With an NMR calculation (GIPAW in r²SCAN-L), we obtain for Cu4Si5S8 in I-4m2 a largest span of ²⁹Si's shielding of 105 ppm.